First-principles data

Compound & Case & Functional & Remark & ν_res for phonon scattering [THz] \\
\hline
4H-silicon carbide & Ge-for-Si substitution, 4H polytype, hexagonal (h) Si site, neutral & HSE06 (partly with r2SCAN force constants) + T-matrix & not checked against measurements & 6.2 \\